DFT results

- Sc₂Zr₃C₄ [C2/m, No. 12]: DFT (r2SCAN) lattice constant a 11.09 Å, lattice constant b 3.330 Å, lattice constant c 8.248 Å
- Ni2GaGe2 [Pmmn]: DFT (PBEsol) lowest optical phonon at the zone centre (negative if imaginary) 59.56 cm⁻¹
- Fr₃Bi, (110) film, thickness of about 10 Å, with substitution of the outermost Fr by Na: hybrid DFT (HSE06) (remark: doubtful) density of states within about 0.2 eV of the Fermi level 0.483 states/eV per atom
- NbMoSSe₃ [Pmm2, No. 25], Te(S) defect, 1 out of 4: GFN1-xTB (tight binding) density of states within about 0.4 eV of the Fermi level 0.614 states/eV per atom
- SrAu₂Al₂(100) surface [P4/nmm, No. 129], film thickness 8.9 Å: DFT (r2SCAN) surface energy 0.98 J/m²
- V₃B₄(010) surface [Immm, No. 71], film thickness 4.5 Å: DFT (PBEsol) surface energy 4.50 J/m²
- Y₃Pt₂AuZn₃, (10-10) film, ~13 Å thick: rVV10 density of states within about 0.2 eV of the Fermi level 0.698 states/eV per atom
- zircon-type YbVO₄(100) surface, film thickness 3.5 Å: DFT (r2SCAN) (remark: doubtful: the reference from which the result counts may be unsound) surface energy 0.67 J/m²
- wadsleyite (Mg2SiO4) [Imma], Na substituting for Mg (site 1 of 3), 1 in 8: r2SCAN+D3(BJ) net spin moment of the cell 1 μB, largest spin moment on one atom 0.269 μB
- Ni₃AgSn₂Sb(010) surface [Cm, No. 8], film thickness 4.1 Å: GAM (remark: doubtful: it includes the strain energy of another functional's geometry) surface energy 0.71 J/m²
- Pb₅Sn₂Se₂Te₅ [Cm, No. 8], Sb(Pb) defect (site 5 of 5), 1 out of 15: DFT (r2SCAN) lattice constant a 7.771 Å, lattice constant b 4.476 Å, lattice constant c 26.28 Å, mean distance from the doped site to its 6 nearest neighbours 3.154 Å, change in volume per atom -0.279 %
- VSnPtS₆ [Cm, No. 8], neutral v(S) defect (next to 2 Sn and 1 V), supercell of 27 atoms: r2SCAN+D3(BJ) density of states within about 0.4 eV of the Fermi level 0.207 states/eV per atom, spin polarisation near the Fermi level 78.32 %, net spin moment of the cell 5 μB, largest spin moment on one atom 1.776 μB
- BaCaZn(101) surface [P4/nmm, No. 129], film thickness 11.1 Å: HSEsol work function 2.86 eV
- TaW6 [I4/mmm], (001) surface, 11.1 Å film: r2SCAN+SOC work function 4.12 eV
- IrRh₃ [I4/mmm, No. 139]: DFT (r2SCAN) density of states within about 0.2 eV of the Fermi level 1.111 states/eV per atom, mean Fermi velocity 5.069 10⁵ m/s
- LiAg₄Zn₄ [I4/mmm, No. 139]: HSE03 density of states within about 0.4 eV of the Fermi level 0.241 states/eV per atom